K2Pt [Fm-3m], (110) surface, 10.6 Å film by GW (G0W0@r2SCAN) => computed band gap 2.46 eV